First-principles data

Pb4AuRb3 (P-4m2) by HSE06 → calculated VBM–CBM gap 0.00 eV
LaTeCl (Pnma) by HSE06+D3 → calculated minimum direct energy gap 1.41 eV, density 6.20 g cm⁻³, ΔE vs. competing phases -30 meV/atom
NbBaO2N (P4mm) by HSE06 → calculated minimum direct energy gap 3.07 eV
Na2MgF4 (Pbam) by r2SCAN → formation energy from the elements -3.34 eV/atom
ThBr2Cl2 (C2/m) by r2SCAN+rVV10 → formation energy from the elements -2.24 eV/atom
NbOBr2 (niobium oxide dibromide) (C2), gap: HSE06, wavelength: 473, thickness: 500 by r2SCAN+D4 with independent particles and HSE06's gap → IPA optical dielectric constant 5.49
PtLi2Sb (F-43m) by PBEsol → formation energy from the elements -0.68 eV/atom
Co4SrLiP4 (P4/mmm) by r2SCAN (remark: the magnetic order is undecided) → largest atom-resolved magnetic moment 0.33 μB, magnetisation μ_0M 0.10 T, absolute DOS spin polarization at E_F 29 %, FM stabilisation energy against the most favourable competing order 0.0 meV per magnetic atom
AuPd4RbP2 (I4/mmm) by r2SCAN → calculated VBM–CBM gap 0.00 eV
CaNH (calcium imide) (R3m) by HSE06 → calculated VBM–CBM gap 3.07 eV
AlOs3Sc2 (P63/mmc) by r2SCAN → cell volume per atom 16.5 A^3/atom
GeP2S (Pmn21) by r2SCAN+rVV10 → largest principal effective mass of holes 1.17 m_0, splitting between the top two valence bands at the VBM 1.25 eV, closest approach in energy of the next band to the lowest conduction band in the vicinity of the CBM 0.17 eV, minimum splitting between the top two valence bands near the VBM 1.00 eV, mean effective mass m* of the heavier charge carrier 0.61 m_0